{"formula": "CsPdTe", "sg": "Pnma", "xc": "PBEsol", "energy of formation [eV per atom]": -0.68}
{"formula": "CoMn2Ni", "sg": "Fm-3m", "xc": "r2SCAN", "energy of formation [eV per atom]": -0.25}
{"formula": "As2Ba3Sb2", "sg": "Fdd2", "xc": "r2SCAN+rVV10", "energy of formation [eV per atom]": -1.13}
{"formula": "Ge2Se3", "sg": "P63/mmc", "xc": "vdW-DF-cx", "energy of formation [eV per atom]": -0.24}
{"formula": "Li2MgSc4Si8O24", "sg": "C2/m", "xc": "r2SCAN", "energy of formation [eV per atom]": -3.19}
{"formula": "Cd2SSe7Si3", "sg": "P1", "xc": "r2SCAN", "energy of formation [eV per atom]": -0.59}
{"formula": "CaFeO3", "sg": "Pnma", "xc": "r2SCAN", "energy of formation [eV per atom]": -2.27}
{"formula": "Ba2GeO12Pb2Ti3", "sg": "R3m", "xc": "r2SCANh", "energy of formation [eV per atom]": -2.72}
{"formula": "B6GdMgRu", "sg": "Pbam", "xc": "r2SCAN", "energy of formation [eV per atom]": -0.57}
{"formula": "Ruddlesden-Popper Ba2O4Zr", "xc": "r2SCAN", "energy of formation [eV per atom]": -3.38}
{"formula": "AlSn3Sr2", "sg": "R3m", "xc": "r2SCAN", "energy of formation [eV per atom]": -0.54}
{"formula": "CuVO3", "sg": "R-3c", "xc": "r2SCAN", "energy of formation [eV per atom]": -1.80}